Computed values

PBEsol run on BaAu₄As₂, (100) surface slab, about 12 Å thick (on the ordered crystal's own axes) finished: WF = 3.7 eV